With transition-state theory on optB88-vdW//r2SCAN+rVV10, we obtain for WCl5 adsorbed on TiN(111), with a full layer of O in the places of the next N, and H on one O in three (0.93 nm² cell) (remark: not checked against measurements; crowded by its periodic images; includes a surface proton's move; the adsorbed molecule is an ion) an Arrhenius E$_a$ for molecular desorption at 250 °C of 1.43 eV, a log10(k$_{des}$/s⁻¹) for molecular desorption at 150 °C of 1.6, a log10(k$_{des}$/s⁻¹) for molecular desorption at 250 °C of 4.8, a log10(k$_{des}$/s⁻¹) for molecular desorption at 350 °C of 7.0 and a log10(k$_{des}$/s⁻¹) for molecular desorption at 450 °C of 8.6. Calculations on bis(hexafluoroacetylacetonato)copper adsorbed on a full inhibitor layer of (dimethylamino)trimethylsilane (bound by SiMe3(NMe2) + H* → SiC3H9* + C2H7N; 0.7 per nm²) on methylated amorphous SiO2 (a model of SiOCH), with 2.8 Si-CH3 and 1.4 OH per nm² (1.45 nm² cell) with transition-state theory on rev-vdW-DF2//r2SCAN+rVV10 (remark: not checked against measurements; crowded by its periodic images; one patch of a glass that a learned potential made; the slab may have a lower form; with estimated vibrations) yield an Arrhenius E$_a$ for molecular desorption at 250 °C of 0.66 eV, a log10(k$_{des}$/s⁻¹) for molecular desorption at 150 °C of 10.7 and a log10(k$_{des}$/s⁻¹) for molecular desorption at 250 °C of 12.2. With transition-state theory on optB88-vdW//r2SCAN+rVV10, we obtain for the reaction [C6H5N]H* + Al(iBu)3 → [C6H5N]Al(iBu)2* + isobutane (Al(iBu)3 = triisobutylaluminium) at a full inhibitor layer of aniline (bound by aniline → C6H6N* + ½ H2; 2.7 per nm²) on W (110), bare (A = 1.48 nm², P = 10 Pa) (remark: not checked against measurements; with estimated vibrations) an E$_a$(from adsorbed state, 250 °C) in the Arrhenius rate law of 1.16 eV, a decadic logarithm of the rate coefficient in s⁻¹ for reaction out of the adsorbed state at 250 °C of 1.9, a log10(k_−1/s⁻¹) for the reverse step at 250 °C of -3.5, an Arrhenius activation energy for desorption of the gaseous product at 250 °C of 0.77 eV, a log10 of the desorption rate constant of the gaseous product in s⁻¹ at 250 °C of 8.9 and a log10 of the probability of reaction per gas-surface collision at 250 °C of -3.1. With transition-state theory on HSE06-D3(BJ)//r2SCAN+rVV10, we obtain for the reaction O-H* + Hf(NO3)4 → O-Hf(NO3)3* + HNO3 at a full inhibitor layer of bis(dimethylamino)dimethylsilane (bound by SiMe2(NMe2)2 + H* → SiC4H12N* + C2H7N; 1.7 per nm²) on amorphous HfO$_2$ with 6.7 OH/nm² (A = 1.19 nm², P = 10 Pa) (remark: not checked against measurements; an unconfirmed saddle; one patch of a glass that a learned potential made; with estimated vibrations) a log10(r$_{net}$ / s⁻¹) per site at 150 °C, competing reactions neglected of 4.0, a log10(r$_{net}$ / s⁻¹) per site at 250 °C, competing reactions neglected of 3.2 and a log10(r$_{net}$ / s⁻¹) per site at 350 °C, competing reactions neglected of 2.2. With rev-vdW-DF2//r2SCAN+rVV10, we obtain for triethylaluminium adsorbed on a full inhibitor layer of butanethiol (bound by BuSH → C4H9S* + ½ H2; 5.7 per nm²), less one molecule per cell, on bare Ru(0001) (1.57 nm² cell) (remark: not checked against measurements) an E$_{ads}$ of the molecule (negative = bound) of -0.45 eV. With optB88-vdW//r2SCAN+rVV10, we obtain for the reaction Hf(NMe2)4 → C8H23HfN4* + H* (by C-H scission; Hf(NMe2)4 = tetrakis(dimethylamido)hafnium) at a full inhibitor layer of butanoic acid (bound by nPrCOOH → C4H7O2* + ½ H2; 6.1 per nm²) on bare Cu(111) (1.48 nm² cell) (remark: not checked against measurements; a surface atom is drawn up, over an unknown barrier; from a constrained structure, not a true saddle) a ΔE‡ relative to the separated reactants of 2.82 eV and a transition-state energy relative to the adsorbed state of 3.61 eV. With transition-state theory on rev-vdW-DF2//r2SCAN+rVV10, we obtain for the reaction Si-H* + Hf(NMe2)4 → Si-NMe2* + HfH(NMe2)3 (Hf(NMe2)4 = tetrakis(dimethylamido)hafnium) on Si0.5Ge0.5(100)-(2×1), with one H on each dimer atom (1.22 nm² cell, gas at 10 Pa) (remark: this method missed its lab check on sticking probabilities; an approximate top, which may be no true saddle; one random arrangement of the alloy; with estimated vibrations) a log10(r$_{net}$ / s⁻¹) per site at 150 °C, competing reactions neglected of -6.0, a log10(r$_{net}$ / s⁻¹) per site at 250 °C, competing reactions neglected of -5.6, a log10(r$_{net}$ / s⁻¹) per site at 350 °C, competing reactions neglected of -5.3 and a log10(r$_{net}$ / s⁻¹) per site at 450 °C, competing reactions neglected of -5.0.